Within DFT (r2SCAN), the V_O–V_O complex in monoclinic indium gallium zinc oxide (InGaZnO4) (space group P2/m) (Ga and Zn ordered in rows, charge 0, on the O site with 2 Ga at 1.88 to 2.15 Å and 2 Zn at 1.97 Å, atom: Zn with 4 O at 2.01 to 2.26 Å, 1.7 Å from the defect) (remark: the vacancy's electrons may be shared out unevenly) is found to have a ground-state q_Bader(Zn) of 1.09 e and a Bader charge difference Δq of Zn (defective minus pristine crystal) of -0.24 e.